1. Ti2GeSi [P21/m]: DFT (r2SCAN) rms displacement at 298 K (Si, a) 0.065 Å, rms displacement at 298 K (Si, b) 0.061 Å, rms displacement at 298 K (Si, c) 0.069 Å
2. rhombohedral Ba<sub>3</sub>CoScO<sub>6</sub> [R-3c]: r2SCAN+U rms displacement at 298 K (O, c) 0.076 Å, rms displacement at 298 K (O, perpendicular to c) 0.083 Å